Computed values

r2SCAN+D3(BJ) run on CaTi2O4-type MgAl₂O₄, Na at the Al position (NaAl), 1/12 substitution finished: calculated widest band gap in the vicinity of the Fermi level = 5.719 eV, calculated E_LUMO − E_HOMO = 0.020 eV
r2SCAN0 run on Hf5SSe9 (space group P1) finished: calculated widest band gap in the vicinity of the Fermi level = 2.067 eV, calculated E_LUMO − E_HOMO = 2.067 eV
r2SCAN run on Ba3GeO5 (space group P-43m), Ca substituting for Ba, 1 in 12 finished: substitutional energy = -0.18 eV
vdW-DF3-opt1 run on Rh2Al3 (space group P-3m1), (10-10) surface, 10.8 Å film (remark: doubtful) finished: density of states within about 0.2 eV of the Fermi energy = 0.474 states/eV per atom
r2SCAN run on PdZnIn₄ (space group P4/mmm), Tl at the In position (TlIn), 1/16 substitution finished: density of states within about 0.4 eV of the Fermi energy = 0.320 states/eV per atom
HSE06 run on Ta₂RuCoSi₂ (space group R3̄m), (112̄0) slab, t_film = 3.9 Å (remark: doubtful: it includes the strain energy of another functional's geometry) finished: surface formation energy = 2.05 J/m2
HSE06 run on SrRhGa₆ (space group P4/mmm), neutral Sr vacancy defect (VSr), relative to the pure elements, supercell of 32 atoms (remark: doubtful: it includes the strain energy of another functional's geometry) finished: E_form = 3.18 eV
r2SCAN run on CoNi₃CuAl₅ (space group P4mm) finished: cell parameter a = 2.887 angstrom, c = 14.29 angstrom
LDA run on HfCo₂Al₅ (space group I4/mmm) finished: density of states within about 0.4 eV of the Fermi energy = 0.456 states/eV per atom
r2SCAN run on CrIr3 (space group P63/mmc) finished: vt (polycrystal) = 3.028 km/s, θD from the mean sound velocity = 419.1 K
r2SCAN+rVV10 run on Sn4PtSe10 (space group P-3m1), neutral Pt-on-Sn antisite (site 1 of 2), 45-atom cell, from the pure elements finished: E_form = -0.26 eV
PET-OMat-S (machine-learned potential) run on Nb₂WRuO₈ (space group Cmmm) finished: bulk modulus B = 228 GPa
PBEsol run on NiZnGa (space group Pmmm), neutral Ni vacancy, 36-atom cell finished: density of states within about 0.4 eV of the Fermi energy = 0.378 states/eV per atom
PBEsol run on La₂RhNiB₂N₂ (space group P4̄m2) finished: ΔHf = -1.12 eV per atom
DD-r2SCANH run on Rb₅AuO₂Po (space group P4/mmm), neutral Rb-on-Au antisite (RbAu), supercell size: 36 atoms finished: calculated widest band gap in the vicinity of the Fermi level = 2.774 eV, calculated E_LUMO − E_HOMO = 2.774 eV
r2SCAN+D3(BJ) run on HfSnS₄ (space group Pmc2₁), ultrathin sheet, 2-layer slab finished: VBM depth below vacuum = 6.91 eV
MS1 run on ZnIn₆P₅As₂ (space group C2), distant dopant pair finished: calculated widest band gap in the vicinity of the Fermi level = 0.749 eV, calculated E_LUMO − E_HOMO = 0.000 eV
N12 run on Na₃AsS₄ (space group Pmn2₁) finished: lowest photon energy hν with α ≥ 10 μm⁻¹ = 3.062 eV, R(589 nm) = 13.12 %, refractive index n (λ = 589 nm) = 2.136, extinction coefficient k at 589 nm = 0.000, refractive index n (λ = 193 nm) = 2.266, extinction coefficient k at 193 nm = 1.919
PBEsol run on Mn₂Al (space group Fmmm) (remark: doubtful: it relaxed to a cell whose proportions differ from the given one's by over 8%) finished: volume = 11.2 Å^3/atom
TM run on stannite-type Cu₂CdGeTe₄, Co at the Cu position (CoCu), 1/8 substitution (remark: doubtful: the moment doesn't fit the electron count, so bands are partly filled on this k-mesh) finished: net spin magnetization integrated over the cell = 2.371 μB, largest local magnetic moment (spin contribution) = 1.949 μB
r2SCAN run on Ir₄Rh₅ (space group I4/mmm), (110) slab, t_film = 11.4 Å finished: calculated band-gap energy = 0.00 eV
PBEsol run on Zn₃Mo₂O₉ (space group P2₁/m), Ga at the Mo position (GaMo) (site 2 of 2), 1/4 substitution finished: net spin magnetization integrated over the cell = 2.977 μB, largest local magnetic moment (spin contribution) = 0.570 μB
r2SCAN+D3(BJ) run on ordered In₀.₂Al₀.₈P₀.₄As₀.₆ (space group Cm), (010) slab, t_film = 4.0 Å finished: electron affinity (EA) = 3.60 eV
HSE06 run on HfPTe (space group C2/m), neutral interstitial P (Pᵢ), supercell size: 30 atoms finished: density of states within about 0.4 eV of the Fermi energy = 0.181 states/eV per atom